DFT results

compound; symmetry; case; theory; IP from the functional used for the slab [eV]; EA (slab functional) [eV]
CdCl2; I41/amd; (101) surface, against: Si; r²SCAN+rVV10; 8.22; 4.58